Calculated properties

[GGA-PBE] lead monoxide (PbO), 2D form, +6% uniaxial strain in its plane, at right angles to a shortest lattice vector, other dimensions held: electron affinity = 2.2 eV
[GGA-PBEsol] SiV₂MoO₁₀, 2D form: electron affinity = 6.3 eV
[GGA-PBEsol] ZnGeI₄, 2D form: electron affinity = 4.0 eV
[GGA-PBEsol] WMoSe4, sheet, on the lattice of WMoS4: electron affinity = 3.8 eV